## Ga8Pt6Si(10-11) surface in R-3, rhombohedral, slab thickness = 11.7 Å
r2SCAN results
surface energy: 1.27 J/m^2

## Al3CoCu2Sc2Zr in Amm2, orthorhombic, V_{Zr}× center, pure-element reservoirs, 36-atom supercell
PET-MAD-S 1.6 (machine-learned potential) results
energy of formation: 3.97 eV